Simulation summary

AuGaS₂ in Fdd2 | r2SCAN meta-GGA | mean Bader basin volume (Au) 25.9 Å³ | mean Bader basin volume (Ga) 12.5 Å³ | mean Bader basin volume (S) 24.9 Å³
Ni₁₄IrCu in Amm2 | r2SCAN meta-GGA | nearest neighbours (Ni–Ni) 2.46 Å | nearest neighbours (Ni–Cu) 2.48 Å | nearest neighbours (Ni–Ir) 2.49 Å
Nd₂W₂O₉ in P2₁/c | r2SCAN meta-GGA | electrons per atom (filled shells, Nd 5d) 1.1 | band centre from the valence band top (filled shells, Nd 5d) -2.93 eV | electrons per atom (filled shells, W 5d) 3.0 | band centre from the valence band top (filled shells, W 5d) -4.18 eV | electrons per atom (filled shells, O 2p) 4.8 | band centre from the valence band top (filled shells, O 2p) -2.27 eV
Pr₄Y₁₁S₂₂ in C2/m | r2SCAN meta-GGA | plasma frequency 1.13 eV | rms Fermi velocity 4.16 ×10⁵ m/s | resistivity times mean free path 168 ×10⁻¹⁶ Ω m² | lowest plasma frequency 0.39 eV | highest plasma frequency 1.81 eV | resistivity times mean free path along best axis 70.1 ×10⁻¹⁶ Ω m²
La₂PdIn₂ in C2/m | r2SCAN meta-GGA | plasma frequency 2.77 eV | rms Fermi velocity 3.68 ×10⁵ m/s | resistivity times mean free path 25.4 ×10⁻¹⁶ Ω m² | lowest plasma frequency 1.63 eV | highest plasma frequency 3.91 eV | resistivity times mean free path along best axis 14.2 ×10⁻¹⁶ Ω m²
BiOSe in I4/mmm | r2SCAN meta-GGA | energy above hull 39 meV/atom | cohesive energy 3.38 eV/atom | density 8.14 g/cm³ | formation energy with spin-orbit coupling -0.690 eV/atom
Sr₂AlSn₃ in Cm | r2SCAN meta-GGA | formation energy -0.47 eV per atom
Rb₃Mn₂Cl₂F₅ in I4/mmm | r2SCAN+U | volume 19.3 Å³ per atom
Sr₅Rh₂Zn₅ in C2/m | r2SCAN meta-GGA | width of hyperbolic range 0.00 eV | mean interband ε2 from 800 to 2500 nm 32
Ag₄GaAl₃ in C2/m | r2SCAN meta-GGA | width of hyperbolic range 0.00 eV | mean interband ε2 from 800 to 2500 nm 44
Zr₂FeRh in P4/mmm | r2SCAN meta-GGA | interband ε2 (0.5 eV) 60 | interband ε2 (0.75 eV) 53 | interband ε2 (1 eV) 37 | interband ε2 (1.25 eV) 26 | interband ε2 (1.5 eV) 23 | interband ε2 (2 eV) 18
Na₂CeSnCl₈ in P2/m | HSE06 hybrid DFT | computed band gap 0.39 eV
Mg₁₀In₆Ga in P3̄1m | r2SCAN meta-GGA | states at the Fermi level 0.42 per eV per atom
YAu4ZnAl2 in R-3m | r2SCAN meta-GGA | reflectance (450 nm) 56 % | reflectance (550 nm) 61 % | reflectance (633 nm) 66 % | reflectance (650 nm) 69 %
Mn₃Sn₂ in R3̄m | r2SCAN meta-GGA | mean Bader basin volume (Mn) 14.0 Å³ | mean Bader basin volume (Sn) 26.1 Å³
Ba₂HgBi₂ in Cmc2₁ | r2SCAN+rVV10 | states at Fermi level with spin-orbit coupling 0.02 per eV per atom
CrTeSe₄ in C2/m | r2SCAN+rVV10 | field gradient Vzz (Cr) 1.68 ×10²¹ V/m² | field gradient's asymmetry (Cr) 0.06 | quadrupole coupling size (Cr) 6.08 MHz | highest NQR line (Cr) 3.04 MHz | field gradient Vzz (Te) 6.63 ×10²¹ V/m² | field gradient's asymmetry (Te) 0.78
C₂₈H₂₈N₄O₂S₂ in P1̄ | r2SCAN+rVV10 | bulk modulus 12 GPa
Ba₂Sc₂O₅ in Ima2 | GW (G₀W₀@r2SCAN) | computed least direct gap 4.64 eV | quasiparticle weight at valence top 0.76 | quasiparticle weight at conduction bottom 0.83 | computed band gap with spin-orbit coupling 4.64 eV | computed least direct gap with spin-orbit coupling 4.64 eV
HgAl₄O₇ in C2/c | r2SCAN meta-GGA | mean Bader charge (Hg) 1.14 e | mean Bader charge (Al) 2.57 e | mean Bader charge (O) -1.63 e
BaInSb in P3m1 | r2SCAN+rVV10 | electron density of states mass 1.7 m_e | effective density of conduction states at 300 K 5.4e+19 per cm³ | distance to the next conduction band 0.71 eV | hole mass 0.27 m_e | hole density of states mass 1.3 m_e | effective density of valence states at 300 K 3.7e+19 per cm³
Ca₃Mg₄Ag₄ in Immm | r2SCAN meta-GGA | unscreened plasma energy of free electrons 4.58 eV | least unscreened plasma energy over polarisations 4.09 eV | lowest plasmon 9.02 eV | plasmonic quality −ε1/ε2 at 633 nm 2.1 | sunlight absorbed by an opaque piece 19 % | daylight through a 10 nm film 43 %
WMo₃Fe₈ in P3m1 | r2SCAN meta-GGA | field gradient Vzz (W) -1.95 ×10²¹ V/m² | field gradient's asymmetry (W) 0.00
SrNb₅O₈ in P4/m | r2SCAN meta-GGA | bulk modulus 188 GPa
Fr2RbCuF6 in Fm-3m | r2SCAN meta-GGA | field gradient Vzz (Fr) 0.00 ×10²¹ V/m² | field gradient Vzz (Rb) 0.008 ×10²¹ V/m² | field gradient's asymmetry (Rb) 0.00 | quadrupole coupling size (Rb) 0.026 MHz | highest NQR line (Rb) 0.013 MHz | field gradient Vzz (Cu) 0.00 ×10²¹ V/m²
RhGa₂ in Cmcm | r2SCAN meta-GGA | wavelength (dip in reflectance) 620 nm | reflectance (dip in reflectance) 45 %
Rb2S5 in P212121 | r2SCAN+rVV10 shifted to the HSE06 gap | refractive index at long wavelengths 2.08 | electronic permittivity 4.32 | refractive index at 589 nm 2.20 | birefringence at long wavelengths 0.102 | birefringence at 589 nm 0.128 | Abbe number 8.8
HfTa(PO4)3 in R3c | HSE06 hybrid DFT | computed least direct gap 5.54 eV | computed band gap with spin-orbit coupling 5.46 eV | computed least direct gap with spin-orbit coupling 5.46 eV
Hf₃In in I4/mmm | r2SCAN meta-GGA | volume 21.8 Å³ per atom
Rb3SrCe2S6 in C2/m | r2SCAN+rVV10 | plasma frequency 0.12 eV | rms Fermi velocity 0.10 ×10⁵ m/s | resistivity times mean free path 412 ×10⁻¹⁶ Ω m² | lowest plasma frequency 0.01 eV | highest plasma frequency 0.18 eV | resistivity times mean free path along best axis 185 ×10⁻¹⁶ Ω m²
Sr₂ZrTaO₆ in C2/m | r2SCAN meta-GGA | quadrupole coupling size (Zr) 4.66 MHz | highest NQR line (Zr) 1.33 MHz | field gradient Vzz (Ta) -1.72 ×10²¹ V/m² | field gradient's asymmetry (Ta) 0.61 | quadrupole coupling size (Ta) 132 MHz | highest NQR line (Ta) 27.2 MHz
Ag2MgP2S6 in C2/c | r2SCAN+rVV10 | bulk over shear modulus 2.24 | longitudinal sound speed 4.26 km/s | transverse sound speed 2.25 km/s | mean sound speed 2.52 km/s | Debye temperature 273 K | minimum lattice thermal conductivity 0.65 W/(m K)